formula	system	theory	remark	Rh 3d5/2 BE (vs. E_F, one-point calibration to experiment) [eV]	Rh 3d5/2 CLS relative to the substrate component [eV]	Rh 3d5/2 initial-state shift vs. the substrate line [eV]	relaxation contribution to the Rh 3d5/2 chemical shift with respect to the substrate peak [eV]
bare (111)-oriented rhodium surface	surface Rh atom (bonded to 9 Rh, and to 2 C of the adsorbate; 0.2 Å above the adsorbate-free surface's top heavy atom; one of 2 alike) beside intact adsorbed CoCp2, coverage 1.01 per nm²	r2SCAN ΔSCF on r2SCAN+rVV10 geometries	its lab check passed, but had no case like this; partly dissociated, with a bond stretched by over 18%; includes a rearrangement of the slab	307.20	-0.02	-0.28	0.26